{"compound": "TaCoRu2", "space_group": "P4/mmm, #123", "method": "r2SCAN", "magnitude of the Co quadrupole coupling constant [MHz]": 31.9, "Co NQR frequency ν_NQR (highest line) [MHz]": 6.83, "Vzz(Ru) [×10²¹ V/m²]": 2.67, "η of the EFG at Ru": 0.01, "magnitude of the Ru quadrupole coupling constant [MHz]": 29.7, "Ru NQR frequency ν_NQR (highest line) [MHz]": 8.90}
{"compound": "NaPb2GaBr6", "space_group": "R3, #146", "method": "r2SCAN+rVV10", "magnitude of the Ga quadrupole coupling constant [MHz]": 2.35, "Ga NQR frequency ν_NQR (highest line) [MHz]": 1.18}
{"compound": "Ca2Pd2Ga", "space_group": "Immm, #71", "method": "r2SCAN", "magnitude of the Pd quadrupole coupling constant [MHz]": 176, "Pd NQR frequency ν_NQR (highest line) [MHz]": 48.7, "Vzz(Ga) [×10²¹ V/m²]": 7.77, "η of the EFG at Ga": 0.50, "magnitude of the Ga quadrupole coupling constant [MHz]": 32.1, "Ga NQR frequency ν_NQR (highest line) [MHz]": 16.7}
{"compound": "TaPt3Cu", "space_group": "C2/c, #15", "method": "r2SCAN", "magnitude of the Cu quadrupole coupling constant [MHz]": 15.5, "Cu NQR frequency ν_NQR (highest line) [MHz]": 8.21}